First-principles data

When a Ga atom (bonded to 4 O; 3.87 Å from the defect) at interstitial H (charge -1; as a hydroxyl; nearest metals Ga at 2.4 Å, Zn at 2.7 Å, Ga at 2.7 Å, Ga at 3.0 Å and Zn at 3.1 Å) in amorphous GaZnO_x (Ga/Zn = 2/1) is calculated with LAK on r2SCAN geometries (remark: such values missed their lab check; a learned potential made the glass; metals trap two of the electrons), the quadrupole coupling C_Q of ⁷¹Ga is 13.9 MHz. We ran HSE06 hybrid DFT on P substituting for Si adjacent to a Si antisite on the Hf site in HfSiO₄ in I4₁/amd (minimum-energy configuration at every charge state) (remark: not checked against measurements) and found that its relaxation volume (charge +1, Fermi level at the valence band top) is -11.2 Å³, its relaxation volume (charge +1, Fermi level at the conduction band bottom) is -7.3 Å³, its slope of the formation energy with tensile biaxial strain in the (001) plane (charge +1, Fermi level at the valence band top) is 358 meV/%, its slope of the formation energy with tensile strain under uniaxial stress along [100] (charge +1, Fermi level at the valence band top, minimum over orientations) is 121 meV/% and its slope of the formation energy with tensile strain under uniaxial stress along [100] (charge +1, Fermi level at the valence band top, maximum over orientations) is 219 meV/%. When aqueous [Ge(C3H4O3)(OH)4]²⁻ (octahedral, singlet, ligand bound by 1 alcohol O and 1 carboxyl O; ligand, in any protonation state: L-lactate) is calculated with B3LYP-D4/C-PCM with 12 explicit outer waters, the mean bond length from Ge to the ligand's alcohol O is 1.898 Å, the mean bond length from Ge to the ligand's carboxyl O is 2.027 Å, the mean bond length from Ge to hydroxide is 1.892 Å, the number of hydrogen bonds donated to the outer waters is 1 and the number of hydrogen bonds accepted from the outer waters is 9. We ran r2SCAN on HSE06 geometries on Ca substituting for Zr adjacent to a H interstitial defect in monoclinic ZrO₂ (charge 0, spin 1/2, about C1 symmetry, nucleus: Ca with 1 H at 2.21 Å and 7 O at 2.22 to 2.50 Å, part of the defect, 2.5 Å from the atom with the most spin) (remark: this charge is never the stable one) and found that its quadrupole coupling eQVzz/h of ⁴³Ca is -1.48 MHz and its net spin on the atom (in its Voronoi cell) is 0.006 electrons. When a regular Si-Ge bond near the interface of SiO2 on Ge(001) (0.2 Å into the amorphous SiO2 from interface 2, total charge +1, reaction: Si-H-Ge → Si-Ge + H on a nearby anion) is calculated with r2SCAN + harmonic transition-state theory (remark: one path at one site in one model; an end point may not be fully relaxed; more than one step, with one saddle converged; only H's modes are counted; no tunnelling; not checked against measurements), the kinetic isotope effect on the forward rate, hydrogen over deuterium (at 125 °C) is 1.9 and the kinetic isotope effect on the forward rate, hydrogen over deuterium (at 400 °C) is 1.6. We ran HSE06 on r2SCAN geometries on an O atom (bonded to 2 In, 1 Ga and 1 Zn; 2.79 Å from the defect) at an O vacancy holding two H (charge 0; as two H on metals; the missing O was bonded to 2 In and 1 Zn; nearest metals Zn at 2.0 Å, In at 2.1 Å, Zn at 2.9 Å, In at 3.1 Å and Zn at 3.4 Å) in non-crystalline In–Ga–Zn oxide with [In]:[Ga]:[Zn] = 2:1:2 (remark: such values missed their lab check; a learned potential made the glass; includes a lasting rearrangement of the glass) and found that its quadrupole coupling C_Q of ¹⁷O is -2.29 MHz. We ran rev-vdW-DF2 on the TiSi₂(131) surface step CH₃CH₂CH₂C(ad) → CH₃CH₂CHC(ad) + H(ad) (Strukturbericht C54, Si/Ti-terminated, cell edges a < b < c) and found that its C-H distance in the transition state (breaking bond) is 1.66 Å, its magnitude of the transition state's imaginary frequency (rigid slab) is 740 cm-1, its net Bader charge on the adsorbate in the transition state is -1.89 e and its zero-point correction to the forward barrier is -0.17 eV. When the aqueous cleavage of the Si-O bond of Si(OH)3-OH by F⁻ (6 further explicit waters, etchant at 1 mol/L, associative path) is calculated with PBE0-D3(BJ)/SMD//B3LYP-D4 (remark: this method missed its lab check; the change with temperature is unreliable), the log10 of the Eyring rate per bond in s⁻¹ (80 °C, 1 mol/L of etchant) is 1.7. We ran optB88-vdW//rev-vdW-DF2 on the reaction 5 Ti(CH3)2Cp2(g) + 9 SiH2I2(g) → Ti5Si3(s) + 10 CpH(g) + 6 SiHI3(g) + 5 C2H4(g) + 6 H2(g) (remark: this method missed its lab check, putting depositions too far uphill) and found that its electronic reaction energy is 8.54 eV, its reaction free energy with each gas at 1 bar (200 °C) is -0.74 eV, its reaction free energy with each gas at 1 bar (300 °C) is -2.53 eV and its reaction free energy with each gas at 1 bar (400 °C) is -4.28 eV. When a slab model of the monoclinic Hf₀.₅Zr₀.₅O₂ (001) surface (P21/c, free-standing, 6 cation layers) (planes alternating Hf and Zr, 2×1 in-plane supercell, unpassivated, 2 Dy substituting Hf plus 1 O vacancy per 53 Å² surface cell, dopants in the second cation layer from the lower-vacuum-level face of the undoped film) is calculated with PBEsol on r2SCAN+rVV10 geometries (remark: not checked against measurements), the solution energy (taking up bixbyite Dy2O3 and giving off monoclinic HfO2) is 0.396 eV per Dy and the change on doping in the vacuum-level step (face with the higher vacuum level before doping minus face with the lower vacuum level before doping) is -0.57 eV. We ran r2SCAN ΔSCF on r2SCAN+rVV10 geometries on a surface Ge atom (bonded to 2 Ge and Si, and to C of the adsorbate; 0.4 Å below the adsorbate-free surface's top heavy atom) beside reacted InMe3 (split into CH3In (on Ge and Si), CH3 (on Ge) and CH3 (on Si)) on bare Si₀.₅Ge₀.₅(100) slab with surface dimers buckled in a p(2 × 2) pattern (adsorbate coverage of 0.82 per nm²) (remark: its lab check passed, but had no case like this; one random arrangement of the alloy; a 3p hole stands in for the 3d one; other products may be lower) and found that its core-level Ge 3d5/2 binding energy (from the vacuum level of the adsorbate-free surface, calibrated to one measured line) is 34.14 eV, its core-level Ge 3d5/2 binding-energy shift (relative to the substrate's own line) is 0.22 eV, its initial-state part of the Ge 3d5/2 shift (relative to the substrate's own line) is 0.11 eV and its final-state (screening) part of the Ge 3d5/2 shift (relative to the substrate's own line) is 0.11 eV. When Ti on Hf's site next to a vacancy of O in HfO2 in Pca21 (charge -2, spin 1, on the O site with 4 Hf at a mean 2.18 Å, about C1 symmetry, nucleus: Ti with 6 O at 2.19 to 2.36 Å, part of the defect and with the most spin) is calculated with HSE06 hybrid DFT (remark: transition-metal guests' couplings missed their lab check; the electron may be partly the host's own; the orbital term is left out, and may be large), the axial ⁴⁷Ti hyperfine coupling b (A∥ = a + 2b) is -3.09 MHz.